O vacancy with added 2 H near the interface of SiO2 on Si0.5Ge0.5(001) strained to Si, 0.3 Å into the Si0.5Ge0.5 from interface 1 by r²SCAN (remark: one site in one model; shallow levels aren't counted) => charge state stable throughout the band gap of Si0.5Ge0.5 0.00 e
Si dangling bond (backed by two Si and one Ge) with added OH near the interface of HfO2/SiO2 on Si0.5Ge0.5(001) strained to Si, 0.6 Å into the Si0.5Ge0.5 from interface 1, the upper (001) face of Si0.5Ge0.5 against SiO2 by HSE (remark: one site in one model; shallow levels aren't counted; a lower structure may be missing; its depth differs with its charge) => charge state stable throughout the band gap of Si0.5Ge0.5 0.00 e